Computed values

compound & space group & system & theory & energy relative to the unstrained cell [meV/atom] & mean in-plane stress, positive in tension [GPa] \\
\hline
Zr2GeSiS2 & P-4m2 & +0.8% biaxial strain in the (001) plane & LAK & 1.765 & 2.039 \\